Computed values

Q: What does DD-r2SCAN give for Ti at the Si position paired with the H interstitial in 4H-SiC (ground-state structure at each charge state q) (remark: not checked against measurements)?
A: The lowest principal value of the defect elastic dipole, q = +1, Fermi energy at the valence-band maximum (expansion positive) is 6.1 eV, the P_2 (principal elastic dipole components ordered P_1 ≤ P_2 ≤ P_3, positive = expansive), q = +1, E_F = E_VBM is 17.6 eV and the highest elastic dipole principal value for the defect with charge +1, Fermi level at the top of the valence band (expansion positive) is 17.9 eV.

Task: estimate the HSE06 result for C at the O position paired with Cl at the O position in α-Al2O3 (ground-state structure at each charge state q) (remark: the supercell may bias an open shell's anisotropy; not checked against measurements).
Answer: lowest principal elastic dipole moment at charge 0 (positive sign: defect expands the lattice) 20.2 eV, middle principal value of the elastic dipole tensor P_ij at q = 0 (positive = expands the crystal) 28.8 eV and elastic dipole tensor, max. principal value (q = 0, > 0 for expansion) 35.4 eV